| Formula | Space group | Method | Vibrational free energy (50 K) [meV/atom] | Vibrational free energy (100 K) [meV/atom] | Vibrational free energy (200 K) [meV/atom] | Vibrational free energy (298 K) [meV/atom] | Vibrational free energy (600 K) [meV/atom] | Vibrational free energy (1000 K) [meV/atom] |
|---|---|---|---|---|---|---|---|---|
| SrAs2O6 | P-31m | DFT (r2SCAN) | 78 | 77 | 70 | 56 | -19 | -172 |
| Ag2HgGeS4 | I-42m | DFT (r2SCAN) | 30 | 23 | -2 | -38 | -189 | -449 |
| La4Rh3 | I-43d | DFT (r2SCAN) | 13 | 3 | -32 | -79 | -269 | -580 |
| Bi3(TeO6)(BO3) | P63 | DFT (r2SCAN) | 70 | 67 | 55 | 36 | -59 | -239 |
| K2Co(SeO4)2·2H2O | P-1 | r²SCAN+U | 119 | 117 | 107 | 89 | 6 | -155 |
| FeZrF6 | P-1 | r²SCAN+U | 48 | 45 | 30 | 6 | -107 | -315 |
| Ba2SrF6 | Immm | DFT (r2SCAN) | 35 | 32 | 16 | -11 | -135 | -358 |
| TlCd(NO2)3 | R3 | DFT (r2SCAN) | 80 | 76 | 59 | 34 | -78 | -276 |
| SrAlSiH | P3m1 | DFT (r2SCAN) | 77 | 75 | 63 | 44 | -50 | -227 |
| Ca2Hf3O8 | C2/m | DFT (r2SCAN) | 63 | 61 | 52 | 35 | -54 | -228 |
| α-manganese(IV) fluoride | - | r²SCAN+U | 64 | 62 | 53 | 35 | -55 | -231 |
| SrCuBi | P6_3/mmc | r²SCAN+rVV10 | 18 | 10 | -19 | -61 | -232 | -520 |
| Ga7S10 | R32 | DFT (r2SCAN) | 42 | 39 | 24 | -1 | -118 | -331 |
| LaMnN2 | Pmmn | DFT (r2SCAN) | 55 | 54 | 43 | 24 | -73 | -258 |
| CsCl-type zirconium cobalt | - | DFT (r2SCAN) | 30 | 27 | 9 | -20 | -151 | -386 |
| defect pyrochlore PbTcO3 | - | DFT (r2SCAN) | 56 | 52 | 39 | 17 | -89 | -285 |
| GdP5 | P2_1/m | DFT (r2SCAN) | 49 | 47 | 34 | 12 | -94 | -292 |
| MgGa2Se2S2 | R-3m | r²SCAN+rVV10 | 37 | 34 | 17 | -9 | -133 | -356 |
| defect chalcopyrite cobalt thiogallate | - | DFT (r2SCAN) | 43 | 40 | 26 | 2 | -112 | -321 |
| NdBi2O4I | P4/mmm | DFT (r2SCAN) | 43 | 40 | 22 | -4 | -126 | -345 |
| Rb2PdF6 | P63mc | DFT (r2SCAN) | 45 | 41 | 22 | -5 | -129 | -351 |
| 6H-perovskite Ba3ZnSb2O9 | - | DFT (r2SCAN) | 55 | 52 | 39 | 17 | -88 | -284 |
| BaCaMnTe3 | Pnma | r²SCAN+rVV10 | 18 | 10 | -19 | -61 | -233 | -520 |
| Ni6O7 | P-1 | r²SCAN+U | 65 | 64 | 57 | 42 | -38 | -202 |
| Bi8Se9 | R-3m | r²SCAN+rVV10 | 16 | 8 | -23 | -67 | -244 | -539 |
| LaGaOS2 | Pca2_1 | DFT (r2SCAN) | 43 | 40 | 26 | 1 | -114 | -324 |
| barium cobalt arsenate (BaCo2(AsO4)2) | R-3 | r²SCAN+U | 68 | 66 | 56 | 38 | -53 | -228 |
| RbNdO2 | R-3m | DFT (r2SCAN) | 40 | 37 | 20 | -6 | -128 | -348 |
| octalithium silicate (Li8SiO6) | P6_3cm | DFT (r2SCAN) | 86 | 85 | 81 | 71 | 9 | -127 |
| antiperovskite Ti3InC | Pm-3m | DFT (r2SCAN) | 52 | 50 | 38 | 17 | -86 | -280 |
| C12H4F6 | C2/c | r²SCAN+rVV10 | 164 | 163 | 156 | 146 | 91 | -24 |
| SrMoF7 | P2_1 | r²SCAN+U | 53 | 50 | 37 | 15 | -90 | -287 |